Task: estimate the PET-OMat-S (machine-learned potential) result for HfTiGe (P4/mbm) ((1+1) SL).
Answer: volume 18 Å³/atom

Task: estimate the r²SCAN result for Cd2ZnHgS4 (Pm) (1 + 1 superlattice).
Answer: volume 24 Å³/atom

Task: estimate the r²SCAN result for BaSrFeRuO6 (F-43m) ((1+1) SL) (remark: not the ground state).
Answer: volume 13 Å³/atom

Q: What does r²SCAN give for ZrCd6 (Fm-3m)?
A: The volume is 24 Å³/atom.